Relaxed structures from a DFT study of these cases:
- N on O's site with added H near the interface of amorphous Al2O3 on amorphous InGa3Zn2O8
- N on O's site near the interface of amorphous Al2O3 on amorphous InGa3Zn2O8

They can include metastable forms and reference structures, such as a clean host or a free molecule. Learned potentials proposed many of the starting structures, and made any amorphous part.

A periodic cell (Al52Ga30HIn10NO157Zn20, charge +5, net moment 1 μB), relaxed in HSE06:
271
Lattice="11 0 0 0 11 0 0 0 25.3497" pbc="T T T"
Ga 8.48 4.037 0.06
In 2.588 3.579 0.182
Ga 5.309 5.058 0.224
Zn 3.779 0.751 0.752
O 7.618 9.055 0.86
O 9.04 5.57 0.972
Ga 3.115 7.12 1.016
Ga 9.435 9.095 1.004
Zn 8.146 1.118 1.104
O 5.877 3.279 1.082
O 3.661 5.363 1.072
O 6.21 6.569 1.052
O 1.391 7.735 1.155
In 0.027 6.162 1.275
Zn 0.025 2.73 1.438
O 9.038 2.872 1.432
O 3.063 2.358 1.758
Zn 1.267 10.473 1.827
O 3.167 10.382 1.939
O 9.375 10.748 1.88
O 6.684 0.763 2.347
O 9.873 7.837 2.32
O 0.214 4.439 2.54
O 4.122 7.769 2.455
O 0.669 1.242 2.55
Zn 8.398 6.519 2.615
Ga 5.951 2.423 2.686
Ga 5.714 6.932 2.814
In 7.209 9.881 3.056
Zn 9.174 3.699 3.184
Ga 3.822 9.42 3.279
Ga 2.31 1.881 3.353
O 7.179 7.847 3.385
Ga 10.185 0.414 3.476
O 0.437 9.94 3.712
O 4.561 2.604 3.931
O 7.236 3.007 3.92
O 0.965 6.817 3.94
Ga 10.799 8.195 3.855
Ga 1.001 4.906 4.141
O 8.802 5.34 4.143
O 5.705 5.584 4.056
O 5.389 9.818 4.145
Zn 4.202 4.461 4.184
O 9.712 2.027 4.33
O 2.99 0.554 4.519
O 1.609 3.074 4.535
O 8.581 10.79 4.548
Ga 7.867 1.587 5.024
O 2.739 5.298 4.993
O 3.155 8.81 4.955
Zn 1.788 10.191 5.21
Ga 4.484 1.345 5.328
In 7.199 4.649 5.337
Zn 2.272 7.141 5.439
O 9.81 8.079 5.362
H 5.232 6.639 5.484
O 6.226 0.983 5.805
O 0.109 4.805 5.838
Zn 9.731 6.203 5.792
Ga 5.009 9.031 5.799
Zn 10.315 3.034 5.908
O 5.158 7.233 6.255
O 8.304 2.94 6.356
In 2.212 3.795 6.436
In 9.005 9.68 6.391
O 5.277 4.364 6.571
O 6.932 9.175 6.594
O 3.598 2.2 6.753
O 0.656 10.172 6.765
O 8.073 5.83 6.895
O 4.583 10.246 7.145
O 1.562 7.345 7.248
O 0.732 2.52 7.3
Zn 6.895 7.351 7.281
Ga 6.418 10.824 7.422
O 8.279 0.274 7.611
Zn 1.346 0.704 7.598
N 4.833 4.816 7.689
O 3.488 5.019 7.725
O 9.754 8.571 8.041
Ga 0.589 8.695 7.958
In 7.905 2.246 8.268
Ga 4.192 1.777 8.411
O 5.965 1.347 8.577
Zn 2.8 6.729 8.557
O 2.946 0.438 8.802
Zn 8.473 5.341 8.766
O 4.104 8.012 9.026
Ga 4.014 9.833 9.021
Ga 0.149 2.759 9.068
O 9.502 3.494 9.063
O 7.383 7.295 9.213
O 0.023 0.922 9.346
O 7.118 3.938 9.498
Ga 5.382 4.42 9.561
Ga 9.069 8.006 9.63
O 5.809 9.955 9.63
O 1.008 9.114 9.715
O 4.166 3.025 9.78
O 1.409 3.829 9.836
O 9.752 6.309 9.956
In 5.742 7.924 10.337
Zn 1.61 10.951 10.275
Ga 9.68 0.177 10.391
O 8.192 1.302 10.405
Zn 6.312 0.554 10.544
O 1.978 6.538 10.45
O 4.976 5.853 10.573
O 9.152 9.447 10.778
Ga 2.722 3.084 10.943
In 0.247 5.3 10.899
O 3.171 9.769 10.961
In 8.542 3.256 11.102
Ga 1.921 8.356 11.255
O 2.232 1.44 11.494
Ga 3.431 5.986 11.535
O 10.499 3.356 11.745
O 10.761 0.041 11.932
O 5.314 1.04 12.096
O 3.171 4.314 12.209
O 8.163 4.801 12.327
O 6.174 7.836 12.312
Zn 3.719 0.01 12.383
O 3.165 7.47 12.552
O 0.52 8.208 12.594
Ga 9.976 9.357 12.602
Zn 7.671 6.578 12.676
Ga 1.052 0.989 12.879
O 0.415 5.404 12.98
O 8.577 8.266 13.195
Al 10.815 3.799 13.459
Ga 6.308 1.597 13.552
O 8.194 1.961 13.623
O 6.172 3.494 13.567
O 2.183 10.761 13.603
Zn 4.44 4.255 13.712
Ga 6.867 8.886 13.678
Al 0.652 6.885 13.849
O 0.843 2.426 13.947
Al 7.839 4.06 13.932
O 6.562 10.622 14.1
Al 3.549 7.392 14.288
O 9.899 10.304 14.314
O 4.677 6.064 14.448
O 9.498 3.928 14.614
O 7.593 5.75 14.729
O 2.085 6.503 14.844
Ga 9.241 0.988 14.862
O 10.423 7.261 15.013
O 3.507 9.02 14.992
O 6.287 7.963 15.189
O 5.566 1.633 15.345
O 3.412 3.692 15.332
Al 2.257 10.351 15.344
Al 10.185 9.01 15.532
Al 5.962 6.19 15.66
Al 6.388 0.161 15.797
Al 1.206 2.345 15.8
Al 2.294 5.004 15.802
Al 8.89 6.599 15.758
O 0.754 4.118 15.899
O 2.322 1.016 15.976
O 10.445 1.847 16.078
O 0.763 9.595 16.063
O 8.097 0.374 16.197
Al 4.811 3.016 16.227
O 8.698 8.376 16.216
Al 9.921 3.639 16.435
O 5.894 4.447 16.477
Al 4.229 9.047 16.626
O 5.77 9.854 16.736
Al 7.018 8.481 16.765
O 9.194 5.255 16.886
O 8.185 2.97 16.982
O 4.32 7.373 17.017
O 7.082 6.573 17.15
Al 7.486 4.584 17.325
O 2.995 10.112 17.274
O 2.595 5.27 17.503
Al 8.203 1.361 17.668
O 4.36 2.145 17.671
Al 2.804 1.024 17.842
O 1.62 2.534 17.784
Al 1.215 9.56 17.828
Al 3.06 6.866 18.125
O 1.642 7.9 18.232
O 6.679 0.745 18.345
O 10.45 3.479 18.331
Al 1.343 4.296 18.405
O 7.237 8.723 18.491
O 10.526 9.124 18.506
O 1.179 0.195 18.631
O 9.544 0.846 18.696
Al 0.123 1.796 18.657
O 0.328 5.698 18.789
Al 7.537 6.999 18.912
Al 5.229 1.631 19.146
O 7.756 4.752 19.075
Al 9.661 5.06 19.127
Al 10.997 7.441 19.1
O 9.231 6.858 19.22
Al 6.601 10.174 19.381
Al 9.646 10.246 19.534
O 3.622 0.815 19.555
O 3.674 6.793 19.759
O 5.062 9.307 19.793
O 6.183 6.484 19.912
O 2.218 4.219 20.036
O 6.039 2.983 20.095
O 0.773 1.882 20.351
Al 6.378 4.774 20.38
O 8.103 10.073 20.392
Al 1.274 0.154 20.592
O 5.857 0.506 20.602
Al 5.122 7.746 20.668
Al 4.092 10.475 20.706
Al 3.181 5.513 20.811
O 0.434 7.48 20.817
O 2.398 9.771 20.756
O 9.954 4.739 20.905
O 10.702 10.423 20.91
Al 1.663 3.052 21.247
Al 6.644 1.871 21.381
O 4.696 4.821 21.45
Al 1.996 8.112 21.621
Al 0.347 5.811 21.676
O 8.34 2.171 21.884
O 7.378 4.888 21.905
O 6.467 8.158 21.856
Al 8.888 3.918 22.046
O 2.104 6.229 21.966
O 3.858 8.056 21.979
Al 7.723 9.32 21.956
O 3.159 2.492 22.062
O 0.857 4.008 22.426
O 1.401 0.522 22.544
Al 4.476 3.52 22.6
O 9.281 8.823 22.615
Al 10.706 9.932 22.582
O 4.283 10.814 22.563
O 5.826 2.424 22.825
Al 3.045 0.975 22.99
O 7.277 10.79 22.978
O 1.039 8.818 23.054
O 10.524 6.081 23.237
Al 8.524 1.086 23.343
Al 6.848 5.818 23.311
O 10.085 0.322 23.612
Al 4.4 7.863 23.606
Al 9.551 7.435 23.671
Al 5.647 10.628 23.749
O 9.383 3.859 23.76
Al 0.104 4.261 23.958
O 5.299 6.375 23.955
O 7.869 7.043 24.095
Al 0.78 0.882 24.297
O 4.349 3.714 24.364
O 5.572 8.974 24.409
O 6.865 4.439 24.533
O 2.603 1.357 24.616
O 7.757 1.868 24.718
Al 6.021 2.522 24.694
O 3.033 8 24.711
Al 1.262 8.636 24.836
O 5.318 0.86 24.948
O 0.412 2.558 24.891
O 10.36 8.208 25.038
O 1.085 4.999 25.221
Al 6.742 7.875 25.247
O 0.938 10.355 25.306

A periodic cell (Al52Ga30HIn10NO157Zn20, charge +5, net moment 1 μB), relaxed in HSE06:
271
Lattice="11 0 0 0 11 0 0 0 25.3497" pbc="T T T"
Ga 8.496 4.016 0.068
In 2.507 3.714 0.249
Ga 5.306 5.071 0.217
O 0.447 10.162 0.194
O 7.849 9.112 0.651
Zn 3.786 0.74 0.772
Ga 9.678 9.224 0.875
O 9.013 5.537 1.015
O 6.217 6.629 0.985
Zn 8.141 1.129 1.139
O 5.876 3.302 1.098
O 3.666 5.397 1.081
Ga 3.152 7.169 1.054
In 10.995 6.222 1.219
O 1.437 7.759 1.225
O 9.089 2.857 1.43
Zn 0.063 2.727 1.455
O 3.062 2.362 1.702
Zn 1.307 10.425 1.905
O 3.184 10.362 1.97
O 9.28 10.759 2.026
O 9.932 7.93 2.27
O 6.653 0.784 2.353
O 0.326 4.492 2.464
O 4.168 7.784 2.483
O 0.706 1.234 2.567
Zn 8.469 6.591 2.6
Ga 5.949 2.449 2.699
Ga 5.777 6.966 2.769
In 7.338 9.942 3.053
Zn 9.177 3.74 3.151
Ga 2.354 1.905 3.337
O 7.235 7.913 3.286
Ga 3.897 9.441 3.309
Ga 10.216 0.464 3.515
Ga 10.797 8.232 3.849
O 0.451 9.972 3.772
O 4.552 2.643 3.93
O 7.244 3.039 3.924
O 5.773 5.631 4.032
O 0.958 6.856 4.001
Ga 1.04 4.945 4.106
O 8.857 5.377 4.124
Zn 4.265 4.517 4.214
O 5.474 9.827 4.152
O 9.732 2.097 4.313
O 3.029 0.578 4.519
O 1.637 3.105 4.505
O 8.616 10.861 4.635
Ga 7.884 1.632 5.039
O 2.771 5.333 4.975
O 3.211 8.835 4.978
Zn 1.834 10.208 5.222
Ga 4.508 1.382 5.339
In 7.252 4.692 5.328
O 9.772 8.111 5.338
Zn 2.303 7.173 5.446
H 5.297 6.677 5.458
O 6.246 1.028 5.834
O 0.154 4.824 5.824
Zn 9.793 6.238 5.785
Ga 5.068 9.056 5.806
Zn 10.338 3.069 5.895
O 5.219 7.252 6.242
O 8.332 2.969 6.366
In 2.223 3.824 6.411
In 9.038 9.714 6.421
O 5.308 4.393 6.553
O 6.965 9.202 6.622
O 3.608 2.227 6.758
O 0.687 10.178 6.776
O 8.127 5.851 6.891
O 4.612 10.268 7.15
O 0.749 2.535 7.286
O 1.583 7.351 7.257
Zn 6.944 7.367 7.276
Ga 6.441 10.845 7.451
Zn 1.371 0.724 7.586
O 8.301 0.286 7.679
N 4.854 4.826 7.675
O 3.511 5.034 7.706
O 9.78 8.564 8.042
Ga 0.615 8.703 7.967
In 7.912 2.27 8.274
Ga 4.203 1.796 8.412
O 5.973 1.369 8.596
Zn 2.82 6.73 8.564
O 2.962 0.448 8.798
Zn 8.493 5.35 8.767
O 4.125 8.023 9.008
Ga 4.036 9.844 9.01
Ga 0.166 2.765 9.051
O 9.522 3.504 9.075
O 7.402 7.296 9.214
O 0.036 0.93 9.339
O 7.134 3.956 9.489
Ga 5.396 4.434 9.553
Ga 9.089 8.005 9.631
O 5.826 9.967 9.632
O 1.005 9.12 9.728
O 4.175 3.043 9.782
O 1.416 3.832 9.837
O 9.762 6.311 9.98
In 5.755 7.933 10.325
Zn 1.624 10.953 10.258
Ga 9.679 0.178 10.366
O 8.202 1.315 10.419
O 1.991 6.545 10.454
Zn 6.324 0.568 10.55
O 4.978 5.863 10.568
O 9.143 9.451 10.772
Ga 2.728 3.085 10.94
In 0.264 5.297 10.915
O 3.184 9.762 10.952
In 8.579 3.259 11.103
Ga 1.925 8.361 11.258
O 2.24 1.437 11.484
Ga 3.441 5.993 11.546
O 10.516 3.384 11.784
O 10.745 0.041 11.921
O 5.314 1.028 12.103
O 3.163 4.317 12.21
O 8.105 4.784 12.313
O 6.173 7.832 12.305
Zn 3.721 10.998 12.377
Zn 7.675 6.574 12.639
O 3.152 7.468 12.573
O 0.519 8.223 12.591
Ga 9.965 9.362 12.591
Ga 1.047 0.972 12.854
O 0.434 5.42 12.995
O 8.576 8.254 13.194
Al 10.855 3.816 13.513
Ga 6.295 1.577 13.567
O 8.174 1.955 13.633
O 6.141 3.473 13.603
O 2.177 10.746 13.586
Zn 4.411 4.24 13.718
Ga 6.86 8.866 13.683
Al 0.672 6.908 13.845
O 0.838 2.385 13.94
Al 7.817 4.038 13.916
O 6.554 10.598 14.114
Al 3.556 7.39 14.309
O 9.876 10.306 14.311
O 4.676 6.05 14.429
O 9.472 3.918 14.598
O 7.594 5.738 14.72
Ga 9.234 0.993 14.864
O 2.086 6.517 14.867
O 10.43 7.269 15.001
O 3.516 9.031 14.99
O 6.269 7.939 15.193
Al 2.252 10.341 15.324
O 5.546 1.6 15.357
O 3.391 3.7 15.364
Al 10.163 9.011 15.522
Al 5.972 6.157 15.624
Al 8.904 6.593 15.716
Al 6.378 0.131 15.811
Al 1.213 2.338 15.78
O 0.718 4.111 15.759
Al 2.248 5.003 15.806
O 2.325 1.002 15.97
O 0.752 9.588 16.039
O 10.446 1.852 16.092
O 8.087 0.381 16.2
Al 4.804 2.999 16.22
O 8.679 8.354 16.203
Al 9.922 3.653 16.399
O 5.893 4.424 16.455
Al 4.211 9.033 16.638
Al 7.005 8.435 16.779
O 5.766 9.819 16.758
O 9.213 5.273 16.868
O 8.2 2.989 16.997
O 4.232 7.352 16.998
O 7.042 6.542 17.153
Al 7.481 4.599 17.304
O 2.968 10.086 17.285
O 2.422 5.29 17.523
Al 8.169 1.374 17.664
O 4.35 2.142 17.669
Al 2.795 1.02 17.83
O 1.613 2.543 17.751
Al 1.181 9.555 17.801
Al 2.999 6.861 18.132
O 1.552 7.87 18.229
O 6.656 0.728 18.335
O 10.508 3.564 18.302
Al 1.361 4.257 18.545
O 7.221 8.664 18.512
O 10.475 9.154 18.473
O 1.153 0.196 18.595
Al 0.114 1.805 18.606
O 9.525 0.897 18.683
Al 7.518 6.928 18.924
Al 5.214 1.621 19.145
O 7.721 4.779 19.058
Al 10.959 7.5 19.147
Al 9.631 5.014 19.17
O 9.254 6.814 19.151
O 0.421 5.654 19.309
Al 6.568 10.137 19.366
O 3.593 0.819 19.545
Al 9.611 10.286 19.506
O 3.69 6.741 19.723
O 5.006 9.292 19.744
O 2.373 4.073 20.047
O 6.18 6.459 19.98
O 6.046 2.948 20.103
O 0.773 1.891 20.302
Al 6.341 4.733 20.413
O 8.079 10.101 20.366
Al 1.239 0.157 20.539
O 5.817 0.48 20.593
Al 5.101 7.752 20.663
Al 4.082 10.478 20.689
Al 3.19 5.478 20.804
O 2.377 9.791 20.763
O 9.818 4.628 20.897
O 0.336 7.676 20.85
O 10.657 10.462 20.871
Al 1.695 2.977 21.276
Al 6.611 1.825 21.412
Al 0.294 5.821 21.365
O 4.652 4.736 21.493
Al 1.952 8.132 21.638
O 2.017 6.254 21.811
O 6.435 8.255 21.814
O 8.306 2.129 21.925
O 7.334 4.829 21.928
Al 7.722 9.368 21.948
O 3.828 8.011 21.98
Al 8.834 3.857 22.092
O 3.087 2.35 22.215
O 0.859 4.024 22.325
O 1.252 0.478 22.524
O 4.268 10.744 22.546
O 9.283 8.903 22.646
Al 10.743 10.01 22.554
Al 4.405 3.435 22.653
O 5.804 2.406 22.85
Al 2.921 0.749 23.031
O 10.481 6.093 22.987
O 7.236 10.815 22.973
O 1.051 8.877 23.109
Al 6.815 5.76 23.322
Al 8.481 1.072 23.388
Al 9.549 7.422 23.566
Al 4.397 7.832 23.61
O 10.041 0.332 23.676
O 9.439 3.862 23.785
Al 0.094 4.532 23.769
Al 5.616 10.6 23.752
O 5.244 6.301 23.901
O 7.869 7.004 24.005
Al 0.697 0.79 24.415
O 4.279 3.651 24.415
O 5.587 8.938 24.41
O 6.859 4.411 24.547
O 2.482 0.654 24.685
Al 5.995 2.511 24.723
O 3.019 7.981 24.714
O 7.744 1.886 24.755
O 5.299 0.848 24.945
Al 1.22 8.539 24.868
O 0.649 2.505 24.975
O 10.426 7.9 25.014
O 1.045 5.121 25.107
Al 6.862 7.922 25.21

A periodic cell (Al52Ga30HIn10NO157Zn20, charge +4), relaxed in HSE06:
271
Lattice="11 0 0 0 11 0 0 0 25.3497" pbc="T T T"
Ga 8.47 4.028 0.073
In 2.593 3.591 0.196
Ga 5.309 5.062 0.231
Zn 3.784 0.737 0.756
O 7.613 9.094 0.851
O 3.639 5.373 1.013
O 9.025 5.569 0.976
O 6.169 6.609 1.015
Ga 3.108 7.129 1.018
Ga 9.429 9.118 1.006
Zn 8.104 1.129 1.132
O 5.867 3.276 1.077
O 1.374 7.721 1.142
In 0.014 6.151 1.289
O 9.036 2.872 1.444
Zn 0.023 2.728 1.454
O 3.077 2.342 1.745
Zn 1.292 10.499 1.828
O 3.188 10.331 1.915
O 9.39 10.779 1.861
O 9.846 7.841 2.312
O 6.631 0.774 2.354
O 0.236 4.432 2.54
O 4.098 7.738 2.481
O 0.699 1.254 2.562
Zn 8.37 6.51 2.629
Ga 5.921 2.474 2.715
Ga 5.688 6.884 2.822
In 7.174 9.891 3.074
Zn 9.139 3.696 3.204
Ga 3.829 9.402 3.292
Ga 2.354 1.921 3.368
O 7.141 7.847 3.362
Ga 10.194 0.431 3.461
O 5.83 5.34 3.745
O 0.431 9.933 3.692
Ga 10.781 8.193 3.836
O 7.249 2.987 3.921
O 0.945 6.811 3.92
O 4.521 2.606 3.965
Ga 1.036 4.893 4.137
O 8.805 5.348 4.155
O 5.375 9.813 4.182
O 9.735 2.033 4.333
O 2.985 0.518 4.485
Zn 4.332 4.498 4.488
O 8.585 10.803 4.521
O 1.634 3.079 4.566
Ga 7.883 1.603 5.032
O 2.743 5.331 5.016
O 3.166 8.777 4.974
Zn 1.778 10.144 5.169
Ga 4.474 1.306 5.308
In 7.148 4.692 5.343
Zn 2.214 7.146 5.442
O 9.838 8.104 5.374
O 6.219 1.003 5.791
O 0.136 4.815 5.837
Zn 9.757 6.204 5.773
Ga 5.01 8.964 5.821
Zn 10.324 3.045 5.915
O 5.387 7.19 6.15
O 8.317 2.973 6.338
In 9.049 9.734 6.378
In 2.2 3.849 6.481
O 5.25 4.233 6.508
O 6.987 9.219 6.555
H 4.942 6.513 6.747
O 3.46 2.043 6.759
O 0.764 10.277 6.79
O 8.135 5.837 6.888
O 4.612 10.218 7.143
O 1.547 7.418 7.249
Zn 7.05 7.416 7.243
Zn 1.72 0.827 7.344
O 0.738 2.521 7.291
Ga 6.439 10.849 7.357
O 8.295 0.337 7.542
N 4.854 5.102 7.55
O 3.406 4.995 7.781
Ga 0.623 8.802 7.966
O 9.785 8.659 8.051
In 7.908 2.284 8.243
Ga 4.246 1.801 8.4
O 5.995 1.33 8.559
Zn 2.75 6.716 8.555
O 3.029 0.441 8.838
Zn 8.505 5.363 8.752
O 4.099 7.998 8.994
Ga 4.051 9.822 9.027
Ga 0.159 2.701 9.054
O 9.527 3.498 9.052
O 7.439 7.331 9.198
Ga 5.365 4.524 9.347
O 0.013 0.908 9.404
O 7.115 3.98 9.435
Ga 9.121 8.04 9.634
O 4.21 3.075 9.718
O 0.993 9.121 9.75
O 5.821 9.935 9.67
O 1.409 3.802 9.824
O 9.78 6.326 9.957
Zn 1.622 10.972 10.201
In 5.765 7.899 10.305
O 8.181 1.323 10.414
Ga 9.681 0.211 10.451
Zn 6.328 0.55 10.54
O 5.007 5.857 10.543
O 1.98 6.541 10.454
O 9.164 9.464 10.809
Ga 2.771 3.089 10.892
In 0.268 5.277 10.879
In 8.525 3.3 11.043
O 3.172 9.761 10.96
Ga 1.925 8.362 11.263
O 2.256 1.452 11.471
Ga 3.463 5.99 11.502
O 10.475 3.358 11.737
O 10.717 0.078 12.013
O 5.319 1.042 12.091
O 3.184 4.317 12.177
O 8.147 4.781 12.337
O 6.186 7.819 12.297
Zn 3.718 0.014 12.354
O 3.175 7.456 12.549
O 0.531 8.22 12.616
Ga 9.977 9.36 12.625
Zn 7.673 6.562 12.658
Ga 1.073 1.018 12.856
O 0.411 5.404 12.969
O 8.587 8.239 13.206
Al 10.803 3.801 13.437
Ga 6.3 1.591 13.553
O 6.158 3.484 13.598
O 2.19 10.783 13.597
O 8.18 1.969 13.675
Zn 4.424 4.248 13.692
Ga 6.872 8.864 13.667
Al 0.653 6.879 13.844
O 0.856 2.451 13.941
Al 7.841 4.024 13.938
O 6.574 10.603 14.091
Al 3.548 7.383 14.284
O 9.87 10.277 14.35
O 4.667 6.048 14.457
O 9.51 3.939 14.618
O 7.593 5.723 14.738
O 2.084 6.496 14.844
Ga 9.24 0.971 14.875
O 10.432 7.244 15.023
O 3.497 9.014 14.992
O 6.287 7.942 15.182
O 5.551 1.603 15.344
O 3.401 3.679 15.328
Al 2.25 10.352 15.33
Al 5.969 6.165 15.647
Al 10.181 8.987 15.553
Al 8.898 6.575 15.744
Al 6.391 0.138 15.784
Al 1.208 2.35 15.79
Al 2.299 5.002 15.805
O 0.757 4.12 15.938
O 2.312 1.013 15.978
O 10.449 1.846 16.073
O 0.765 9.586 16.062
O 8.091 0.361 16.209
Al 4.806 2.998 16.215
O 8.693 8.34 16.229
Al 9.921 3.634 16.437
O 5.887 4.426 16.477
Al 4.22 9.046 16.627
O 5.769 9.837 16.729
Al 7.006 8.452 16.766
O 9.186 5.247 16.896
O 8.181 2.963 16.985
O 4.308 7.379 17.026
O 7.055 6.553 17.16
Al 7.475 4.578 17.326
O 2.992 10.115 17.279
O 2.6 5.268 17.507
Al 8.19 1.355 17.672
O 4.355 2.138 17.668
Al 2.798 1.022 17.841
O 1.619 2.527 17.793
Al 1.215 9.558 17.825
Al 3.053 6.866 18.129
O 1.635 7.899 18.235
O 6.668 0.736 18.347
O 10.443 3.473 18.335
Al 1.331 4.295 18.389
O 7.222 8.706 18.493
O 10.518 9.12 18.496
O 1.171 0.19 18.632
O 9.54 0.846 18.692
Al 0.119 1.793 18.656
O 0.314 5.699 18.765
Al 7.523 6.981 18.918
Al 5.223 1.625 19.145
O 7.744 4.751 19.078
Al 9.653 5.058 19.122
Al 10.987 7.437 19.096
O 9.22 6.855 19.226
Al 6.589 10.161 19.375
Al 9.644 10.247 19.526
O 3.611 0.817 19.557
O 3.66 6.792 19.763
O 5.037 9.307 19.77
O 6.168 6.476 19.924
O 2.192 4.223 20.035
O 6.042 2.97 20.092
O 0.762 1.877 20.354
Al 6.363 4.764 20.387
O 8.1 10.083 20.376
Al 1.265 0.151 20.592
O 5.847 0.494 20.602
Al 5.11 7.753 20.661
Al 4.081 10.473 20.702
Al 3.167 5.508 20.811
O 0.431 7.469 20.811
O 2.388 9.768 20.752
O 9.947 4.736 20.901
O 10.695 10.416 20.905
Al 1.649 3.052 21.246
Al 6.642 1.857 21.383
O 4.679 4.796 21.431
Al 1.988 8.108 21.621
Al 0.337 5.807 21.686
O 6.455 8.202 21.823
O 8.337 2.171 21.886
O 7.368 4.886 21.908
Al 7.723 9.339 21.945
Al 8.88 3.92 22.047
O 2.097 6.223 21.973
O 3.848 8.058 21.975
O 3.143 2.487 22.062
O 0.841 4.003 22.429
O 1.387 0.511 22.545
Al 4.467 3.51 22.6
O 9.273 8.83 22.606
Al 10.702 9.937 22.583
O 4.269 10.813 22.555
O 5.822 2.42 22.82
Al 3.03 0.969 22.992
O 7.271 10.804 22.97
O 1.029 8.813 23.053
O 10.5 6.085 23.234
Al 6.841 5.808 23.323
Al 8.517 1.095 23.355
O 10.076 0.323 23.613
Al 4.388 7.848 23.604
Al 9.536 7.443 23.67
Al 5.638 10.622 23.734
O 9.37 3.853 23.763
O 5.27 6.346 23.903
Al 0.093 4.232 23.969
O 7.85 7.058 24.087
Al 0.773 0.876 24.306
O 4.347 3.691 24.36
O 5.566 8.968 24.389
O 6.861 4.442 24.54
O 2.591 1.345 24.618
O 7.744 1.873 24.728
Al 6.002 2.518 24.699
O 3.026 8.011 24.711
Al 1.248 8.633 24.839
O 5.309 0.85 24.934
O 0.394 2.546 24.896
O 10.342 8.225 25.032
O 1.064 4.987 25.222
Al 6.743 7.904 25.253
O 0.93 10.351 25.311
